Computed values

[HSE06] scheelite-type sodium technetate(VII): calculated band gap Eg = 4.11 eV